{"formula": "interstitial O in loosely packed, low-density amorphous InGaZnO4 (4.75 g/cm³)", "case": "average over sites, Fermi energy at the conduction band bottom, with respect to ½O2", "xc": "r2SCAN", "remark": "a learned potential made the glass; not checked against measurements, and a related check on crystals missed", "E_form, charge state 0 [eV]": 0.74, "E_form, charge state -2 [eV]": -1.18}
{"formula": "amorphous WO3 with 4.1 OH per nm² (a model of tungsten's native oxide)", "case": "reaction [C2H5O]* + MoO2Cl2 → Cl* + [C2H5O]MoO2Cl at a full inhibitor layer of ethanol (bound by EtOH + OH* → C2H5O* + H2O; 3.4 per nm²), 1.46 nm² cell", "xc": "r²SCAN+rVV10", "remark": "not checked against measurements; one patch of a glass that a learned potential made", "E(separated products) − E(separated reactants) [eV]": 1.78}